gas-phase reaction Ga(NCO)3 → Ga(NCO)2 + NCO by PBE0-D3(BJ) => Ga-L bond length in the reactant (L = leaving ligand, bound through N) 1.798 Å, total Wiberg-Mayer bond order to the leaving ligand 0.83, relaxed force constant of the bond that breaks 341 N/m, Q_Bader(L), L = leaving ligand, reactant geometry -0.62 e, bond snapping energy (electronic, unrelaxed fragments) 428 kJ/mol
the gas-phase reaction Ga(NH2)2(NMe2) → Ga(NH2)2 + NMe2 by PBE0-D3(BJ) => Ga-L bond length in the reactant (L = leaving ligand, bound through N) 1.810 Å, total Wiberg-Mayer bond order to the leaving ligand 0.91, relaxed force constant of the bond that breaks 373 N/m, Q_Bader(L), L = leaving ligand, reactant geometry -0.55 e, bond snapping energy (electronic, unrelaxed fragments) 317 kJ/mol
gas-phase reaction GaCl3(NH3) → GaCl3 + NH3 by PBE0-D3(BJ) => Ga-L bond length in the reactant (L = leaving ligand, bound through N) 2.061 Å, total Wiberg-Mayer bond order to the leaving ligand 0.44, relaxed force constant of the bond that breaks 124 N/m, Q_Bader(L), L = leaving ligand, reactant geometry 0.16 e, bond snapping energy (electronic, unrelaxed fragments) 165 kJ/mol
gas-phase reaction Ga(acnac) → Ga + acnac, acnac: 4-methylamino-3-penten-2-onato by PBE0-D3(BJ) => Ga-L bond length in the reactant (L = leaving ligand, bound through N) 2.095 Å, Ga-L bond length in the reactant (L = leaving ligand, bound through O) 1.982 Å, total Wiberg-Mayer bond order to the leaving ligand 1.15, Q_Bader(L), L = leaving ligand, reactant geometry -0.67 e, bond snapping energy (electronic, unrelaxed fragments) 458 kJ/mol